## InNaS$_{2}$ (space group Pmc2$_{1}$)
HSE06+D3 results
net spin moment: 0.00 μ_B/atom

## KScTe2 (space group I4/mcm)
r²SCAN+rVV10 results
net spin moment: 0.00 μ_B/atom

## Be$_{2}$Li$_{3}$N$_{5}$ (space group Pc)
r2SCAN results
net spin moment: 0.00 μ_B/atom

## AlSbZr (space group Pnma)
PBEsol results
net spin moment: 0.00 μ_B/atom

## Cd$_{2}$HgPoSe$_{2}$ (space group Imm2)
r2SCAN results
net spin moment: 0.00 μ_B/atom

## BSiY (space group Pmmm)
r2SCAN results
net spin moment: 0.00 μ_B/atom

## In$_{2}$P$_{2}$Sr (space group P6$_{3}$/mmc)
r2SCAN results
net spin moment: 0.00 μ_B/atom

## CaGa$_{2}$P$_{2}$ (space group P6$_{3}$/mmc)
r2SCAN results
net spin moment: 0.00 μ_B/atom